DFT results

Within HSE06 on r²SCAN geometries, an O atom (bonded to 3 In and 1 Zn; 3.48 Å from the defect) at an O vacancy holding one H (charge -1; as H on metal; the missing O was bonded to 2 In and 1 Zn; nearest metals In at 1.9 Å, Zn at 2.2 Å, In at 2.2 Å, Ga at 3.3 Å and Ga at 3.6 Å) in amorphous InGaZnO4 (a-InGaZnO4) (remark: such values missed their lab check; a learned potential made the glass; it may ionize in a larger cell; metals trap two of the electrons, and in HSE06 such forms are almost never as stable as charge +1; includes a lasting rearrangement of the glass) is found to have a ¹⁷O quadrupole coupling C_Q (eQV_zz/h) of -2.59 MHz. An O atom (bonded to 3 In at 2.02 to 2.16 Å) in amorphous In2O3 (a-In2O3) (defect-free, quenched sample 1) was studied in LAK on r²SCAN geometries (remark: such values missed their lab check; a learned potential made the glass), where its ¹⁷O quadrupole coupling C_Q (eQV_zz/h) equals 4.10 MHz. Within r2SCAN meta-GGA, an O atom (bonded to 3 In and 1 Zn; 2.68 Å from the defect) at an O vacancy holding one H (charge -1; as H on metal; the missing O was bonded to 3 In and 1 Zn; nearest metals In at 1.8 Å, In at 2.0 Å, Zn at 2.1 Å, In at 3.2 Å and In at 3.4 Å) in amorphous indium-zinc oxide (2:1 In:Zn) (remark: such values missed their lab check; a learned potential made the glass; it may ionize in a larger cell; metals trap two of the electrons, and in HSE06 such forms are almost never as stable as charge +1; includes a lasting rearrangement of the glass) is found to have a ¹⁷O quadrupole coupling C_Q (eQV_zz/h) of -1.34 MHz and an asymmetry parameter η of the electric field gradient tensor of 0.67. An O atom (bonded to 2 In and 2 Zn; 3.68 Å from the defect) at an O vacancy (charge +2; the missing O was bonded to 1 In and 3 Zn; nearest metals Zn at 2.0 Å, Zn at 2.2 Å, In at 2.4 Å, Zn at 2.7 Å and Zn at 3.3 Å) in amorphous In-Zn oxide (In:Zn = 1:2) was studied in LAK on r²SCAN geometries (remark: such values missed their lab check; a learned potential made the glass; includes a lasting rearrangement of the glass), where its ¹⁷O quadrupole coupling C_Q (eQV_zz/h) equals 1.90 MHz. Within LAK on r²SCAN geometries, an O atom (bonded to 2 Ga and 1 Zn; to 2 Ga and 2 Zn without the defect; 3.10 Å from the defect) at an O vacancy (charge 0; the missing O was bonded to 1 In, 1 Ga and 2 Zn; nearest metals Ga at 1.7 Å, Zn at 1.9 Å, Zn at 2.0 Å, In at 2.9 Å and Ga at 3.2 Å) in a-InGaZnO (In:Ga:Zn = 4:2:3) (remark: such values missed their lab check; a learned potential made the glass) is found to have a ¹⁷O quadrupole coupling C_Q (eQV_zz/h) of 1.92 MHz. Within r2SCAN meta-GGA, an O atom (bonded to 3 In and 1 Ga; 2.65 Å from the defect) at an O vacancy (charge +2; the missing O was bonded to 3 In; nearest metals In at 2.4 Å, In at 2.6 Å, In at 2.9 Å, In at 2.9 Å and Zn at 3.2 Å) in a-InGaZnO (In:Ga:Zn = 10:1:1) (remark: such values missed their lab check; a learned potential made the glass) is found to have a ¹⁷O quadrupole coupling C_Q (eQV_zz/h) of 3.64 MHz and an asymmetry parameter η of the electric field gradient tensor of 0.19. Within LAK on r²SCAN geometries, an O atom (bonded to 1 In, 1 Ga and 2 Zn; 2.61 Å from the defect) at an O vacancy holding two H (charge 0; as two H on metals; the missing O was bonded to 1 In, 1 Ga and 1 Zn; nearest metals Ga at 2.2 Å, Zn at 2.2 Å, In at 2.3 Å, Zn at 3.3 Å and Zn at 3.5 Å) in a-InGaZnO (In:Ga:Zn = 1:3:6) (remark: such values missed their lab check; a learned potential made the glass) is found to have a ¹⁷O quadrupole coupling C_Q (eQV_zz/h) of 2.79 MHz. Within LAK on r²SCAN geometries, an O atom (bonded to 1 In, 1 Ga and 1 Zn; 3.58 Å from the defect) at interstitial H (charge -1; as a hydroxyl; nearest metals Zn at 2.4 Å, Ga at 2.5 Å, Zn at 2.6 Å, Ga at 2.7 Å and Zn at 2.7 Å) in a-InGaZnO (In:Ga:Zn = 1:2:1) (remark: such values missed their lab check; a learned potential made the glass; it may ionize in a larger cell; metals trap two of the electrons, and in HSE06 such forms are almost never as stable as charge +1) is found to have a ¹⁷O quadrupole coupling C_Q (eQV_zz/h) of 5.60 MHz.